Computed values

We ran DFT (r2SCAN) on Mg₃GeS₂Se₂ (Cmmm) and found that its volumetric mass density is 3.876 g/cm3, its average nearest-neighbor distance is 2.675 angstrom, its unit-cell parameter a is 7.649 angstrom, its b-axis length is 10.76 angstrom, its lattice constant c is 3.828 angstrom and its mean distance between the magnesium site and the 6 closest atoms is 2.688 angstrom.

When CrRu8 (I4/mmm) is calculated with DFT (r2SCAN), the volumetric mass density is 11.89 g/cm3, the average nearest-neighbor distance is 2.644 angstrom, the unit-cell parameter a is 7.995 angstrom, the lattice constant c is 3.761 angstrom and the mean distance between the chromium site and the 12 closest atoms is 2.649 angstrom.

When Sr₂RuBiO₆ (Fm3̄m) is calculated with hybrid DFT (HSE06), the volumetric mass density is 6.608 g/cm3, the average nearest-neighbor distance is 2.170 angstrom, the unit-cell parameter a is 8.360 angstrom and the mean distance between the strontium site and the 12 closest atoms is 2.960 angstrom.

When ScPt₂Au (P4/mmm) is calculated with DFT (r2SCAN), the volumetric mass density is 16.03 g/cm3, the average nearest-neighbor distance is 2.832 angstrom, the unit-cell parameter a is 4.086 angstrom, the lattice constant c is 3.921 angstrom and the mean distance between the gold site and the 12 closest atoms is 2.851 angstrom.